Calculated properties

crystal, space group, method, remark, result
Na3TmI6, C2, r2SCAN+rVV10, 4f levels left out, energy above hull (E_hull) 11 meV/atom; calculated density 4.49 g/cm3; formation energy E_f calculated with spin–orbit coupling (SOC) -1.492 eV/atom
Rb3LaF7, Cm, DFT-r2SCAN, -, Vzz at the La nucleus 6.02 ×10²¹ V/m²; La quadrupolar asymmetry parameter ηQ 0.20; modulus of the lanthanum nuclear quadrupole coupling e²Qq/h 30.0 MHz; La NQR frequency ν_NQR (highest line) 6.40 MHz
LiFeAlF6, P4_2nm, r2SCAN+U shifted to the HSE06 gap, -, optical absorption edge at 1 μm⁻¹ (direct transitions only) 7.92 eV; calculated blueshift of the absorption onset from the bandgap 3.52 eV; optical absorption edge at 10 μm⁻¹ (direct transitions only) 8.60 eV; 589 nm absorption coefficient due to k-conserving transitions 0.00 per μm; theoretical maximum power conversion efficiency of a 0.5 μm thick solar cell from direct absorption 0.0 %
RbZnScTe3, Cmcm, r2SCAN+rVV10, -, average Bader volume of Rb 28.7 Å^3; average Bader volume of Zn 15.8 Å^3; average Bader volume of Sc 11.9 Å^3; average Bader volume of Te 44.6 Å^3
HfNb2Au6, R-3m, DFT-r2SCAN, -, mean Bader charge on hafnium atoms 1.73 e; mean Bader charge on niobium atoms 1.13 e; mean Bader charge on gold atoms -0.67 e
Sr4LaAg5, P4/mmm, DFT-r2SCAN, -, atomic volume 29 Å3/atom
Zr2AlB2, Cmmm, DFT-r2SCAN, -, ρλ along the worst axis 28.0 ×10⁻¹⁶ Ω m²
CsRb3Hg2Pb2, Pm, r2SCAN shifted to the HSE06 gap + spin-orbit coupling, -, nb(589 nm) 2.94; index of refraction at 51° to the a-axis for a wavelength of 589 nm 3.47; refractive index n for 589 nm light polarised at 34° to the c axis 2.22
VMnGa2, P4/mmm, DFT-r2SCAN, -, local magnetic moment on V -1.06 μB; local magnetic moment on Mn 3.57 μB
KCdPS4, P21/m, r2SCAN+rVV10, -, Vzz at the K nucleus 0.93 ×10²¹ V/m²; K quadrupolar asymmetry parameter ηQ 0.12; modulus of the potassium nuclear quadrupole coupling e²Qq/h 1.36 MHz; K NQR frequency ν_NQR (highest line) 0.683 MHz; Vzz at the Cd nucleus -5.88 ×10²¹ V/m²; Cd quadrupolar asymmetry parameter ηQ 0.74
CaY2ZrN4, P2/m, DFT-r2SCAN, -, CIELAB lightness L* 59; a* 1; b* (CIELAB color) 2; CIELAB chroma C* 2
ScOF, P2_1/c, DFT-HSE06, -, calculated min. direct gap 6.58 eV; calculated band gap with SOC 6.54 eV
PbCd(SeO4)2, R-3, DFT-r2SCAN, -, Vzz at the Pb nucleus -2.11 ×10²¹ V/m²; Pb quadrupolar asymmetry parameter ηQ 0.00; Vzz at the Cd nucleus -1.98 ×10²¹ V/m²; Cd quadrupolar asymmetry parameter ηQ 0.00; Vzz at the Se nucleus -1.28 ×10²¹ V/m²; Se quadrupolar asymmetry parameter ηQ 0.00
G-phase Zr6Co16Ge7, -, DFT-r2SCAN, "metallic, and in good metals electrons carry most of the heat", K/μ 1.72; longitudinal speed of sound 6.03 km s⁻¹; vt 3.45 km s⁻¹; Debye-averaged speed of sound 3.83 km s⁻¹; Debye temperature TD 480 K; minimum lattice thermal conductivity κ_min 1.3 W/mK
Mg4CrRh5, P4/mmm, DFT-r2SCAN, -, K0 138 GPa
CuH8C10O4F6, P-1, r2SCAN+rVV10, -, local magnetic moment on Cu 0.65 μB
NiScF6, R-3, r2SCAN+U, -, hole effective mass in the ab plane 5.3 m_e; effective mass of holes in the c direction 4.5 m_e
Ca4MgAl2, R-3m, DFT-r2SCAN, -, atomic volume 30 Å3/atom
ScRu6Al5, Immm, DFT-r2SCAN, -, electronic density of states at the Fermi level N(EF) 0.88 per eV per atom
SrCu5In2, Immm, DFT-r2SCAN, -, interband contribution to ε2 at 3 eV 7.2; interband contribution to ε2 at 5 eV 4.3
C13H12N2O, P-1, r2SCAN+rVV10, -, energy above hull (E_hull) 161 meV/atom; E_coh per atom 5.13 eV/atom; calculated density 1.43 g/cm3
ZnScInF6, P312, DFT-r2SCAN, -, hole effective mass in the ab plane 2.4 m_e; effective mass of holes in the c direction 1.9 m_e
NbFe4Pt, F-43m, DFT-r2SCAN, -, atomic volume 13 Å3/atom
Tl2VBr6, C2/m, r2SCAN+U+rVV10, -, Curie temp. 7.0 K; mean-field critical temperature 9.9 K; Curie–Weiss temperature 9.9 K; magnon bandwidth 13 meV; spin-wave stiffness coefficient 35 meV Å²; exchange stiffness 0.05 pJ/m
ZrAsTe, Immm, DFT-r2SCAN, -, C11 141 GPa; C12 22.4 GPa; C13 63.7 GPa; C22 104 GPa; C23 43.9 GPa; C33 134 GPa
Ni2PtBi6, P-31m, r2SCAN+rVV10, -, Vzz at the Ni nucleus 0.49 ×10²¹ V/m²; Ni quadrupolar asymmetry parameter ηQ 0.00; modulus of the nickel nuclear quadrupole coupling e²Qq/h 1.91 MHz; Ni NQR frequency ν_NQR (highest line) 0.957 MHz; Vzz at the Bi nucleus 30.1 ×10²¹ V/m²; Bi quadrupolar asymmetry parameter ηQ 0.36
SrInAlS4, Cmcm, r2SCAN+rVV10, -, nearest-neighbour Al–S distance 2.25 Å; nearest-neighbour In–S distance 2.46 Å; nearest-neighbour Sr–S distance 2.94 Å
NaCdBr3, R-3, DFT-HSE06, -, calculated min. direct gap 4.32 eV; calculated band gap with SOC 4.05 eV; calculated minimum direct band gap with spin-orbit coupling 4.17 eV
CaGd2Cu2Al7, R-3m, DFT-r2SCAN, -, formation enthalpy -0.5 eV/atom
La3CTe2, C2/c, r2SCAN+rVV10, -, reflectance trough wavelength 510 nm; dip reflectivity R_dip 29 %
NiCuGa, Cm, DFT-r2SCAN, -, Ni 3d orbital occupancy per atom 8.9; centroid of the occupied Ni 3d PDOS (EF = 0) -1.93 eV; Cu 3d orbital occupancy per atom 9.7; centroid of the occupied Cu 3d PDOS (EF = 0) -3.49 eV; Ga 4s orbital occupancy per atom 1.2; centroid of the occupied Ga 4s PDOS (EF = 0) -7.56 eV
K3Y3TiSe8, R-3m, r2SCAN+rVV10, -, hole effective mass in the ab plane 0.46 m_e; effective mass of holes in the c direction 7.0 m_e